{"compound": "ordered CsMg0.5Cd0.5Sb0.5As0.5", "space_group": "I212121", "method": "HSE06", "remark": "doubtful: it includes the strain energy of another functional's geometry", "energy of mixing from Cs2MgCdAs2 and Cs2MgCdSb2 in the P-4m2 structure [meV/atom]": 9.562}
{"compound": "ordered CsMg0.5Cd0.5Sb0.25As0.75", "space_group": "Fmm2", "method": "LDA", "energy of mixing from Cs2MgCdAs2 and Cs2MgCdSb2 in the P-4m2 structure [meV/atom]": 9.332}
{"compound": "Cs4Mg2Cd2Sb3As", "space_group": "Fmm2", "method": "LDA", "energy of mixing from Cs2MgCdAs2 and Cs2MgCdSb2 in the P-4m2 structure [meV/atom]": 7.830}